{"formula": "pre-reactive complex for the oxidative addition reaction IrCl3 + Si2H6 → Ir(SiH3)2Cl3 in the gas phase", "case": "triplet", "xc": "PW6B95-D3(BJ)//ωB97X-D3(BJ)", "remark": "not checked against measurements; strong spin-orbit coupling is left out", "enthalpy at 298 K relative to the separated reactants [kJ/mol]": -128.6}
{"formula": "α-quartz silicon(IV) oxide", "sg": "P3221, trigonal", "case": "complex formed by a Sn-for-Si substitution and a Hf-for-Si substitution, charge +1, spin 1/2, about C1 symmetry, nucleus: Si with 4 O at 1.61 to 1.62 Å, 4.74 Å from the atom with the most spin", "xc": "DD-PBE0 on HSE06 geometries", "remark": "the isotropic part lacks core polarization", "isotropic ²⁹Si hyperfine coupling a [MHz]": 0.63, "axial ²⁹Si hyperfine coupling b (A∥ = a + 2b) [MHz]": -0.10}
{"formula": "wurtzite AlN(0001) film sandwiched between two Pt(111) electrodes under short-circuit boundary conditions", "case": "8 cation planes thick, fcc Pt strained to fit the film, single domain, with 1/3 F added for each outermost cation at its top interface, polarized toward the top interface, planes counted from the interface that the polarization points away from", "xc": "r²SCAN+rVV10", "remark": "not checked against measurements; an electrode reconstructed", "mean cation Bader charge in cation plane 7 [e]": 2.40, "mean cation Bader charge in cation plane 8 [e]": 2.36}
{"formula": "non-crystalline In-Ga oxide of metal composition In:Ga = 1:2", "case": "O atom (bonded to 3 In and 1 Ga; 2.41 Å from the defect) at an O vacancy holding one H (charge +1; as H on metal; the missing O was bonded to 3 In and 1 Ga; nearest metals Ga at 1.9 Å, In at 2.1 Å, In at 2.3 Å, In at 2.7 Å and In at 3.6 Å)", "xc": "HSE06 on r²SCAN geometries", "remark": "such values missed their lab check; a learned potential made the glass", "quadrupole coupling C_Q of ¹⁷O [MHz]": -1.95}